First-principles data

When lanthanum palladium sulfide (LaPd3S4) (Pm-3n) is calculated with DFT-HSE06, the theoretical bandgap is 0.00 eV.

When bismuth indium oxide (BiInO4) (Cmmm) is calculated with GW (G₀W₀@HSE06), the theoretical direct gap Eg^dir is 1.27 eV, the spectral weight of the quasiparticle peak at the VBM is 0.74 and the Z factor at the conduction band edge is 0.81.

When yttrium cobalt boride (YCoB4) (I4/mmm) is calculated with DFT-r2SCAN, the V/N is 9.9 Å³/atom.

We ran DFT-HSE06 on Ce4CuOS6 (P63mc) and found that its size of the largest magnetic moment inside any cerium atomic sphere is 0.92 μB and its size of the largest magnetic moment inside any copper atomic sphere is 0.16 μB.

When FeCu2 (I4/mmm) is calculated with DFT-r2SCAN, the E_form is 0.10 eV atom⁻¹.

We ran r2SCAN+rVV10 on platinum gallium bromide (PtGa2Br8) (C2/m) and found that its electron effective mass along the b axis is 2.1 mₑ and its conduction-band effective mass at 9° from [101] is 14 mₑ.

We ran DFT-r2SCAN on zirconium nitride (Zr3N2) (R-3c) and found that its shear modulus G is 122 GPa, its elastic modulus is 306 GPa, its transverse contraction ratio is 0.25, its density is 6.93 g/cm³, its inverse volume compressibility is 206 GPa and its universal anisotropy index A^U is 0.01.

When the In-Ga-Sn compound InGa2Sn (P4/mmm) is calculated with DFT-r2SCAN, the E_form is 0.16 eV atom⁻¹.